Calculated properties

Formula; Symmetry; Method; Remark; Hole effective mass m_h* harmonically averaged over directions [mₑ]
NaScTe2; I4/mcm, no. 140; DFT-PBEsol; doubtful; 0.530